{"compound": "a-SiO2 (4.1 OH/nm²)", "system": "reaction [C4H7O2]* + Ru(EtCp)2 → EtCp* + [C4H7O2]Ru(EtCp) (Ru(EtCp)2 = bis(ethylcyclopentadienyl)ruthenium) at a full inhibitor layer of butanoic acid (bound by nPrCOOH + OH* → C4H7O2* + H2O; 3.4 per nm²), 1.45 nm² of surface per supercell", "method": "optB88-vdW//r²SCAN+rVV10", "remark": "not checked against measurements; a higher saddle may lie on the way; from a constrained structure, not a true saddle; one patch of a glass that a learned potential made; the slab has a lower form", "transition-state energy relative to the separated reactants [eV]": 2.71, "energy barrier with respect to the adsorbed state [eV]": 3.88}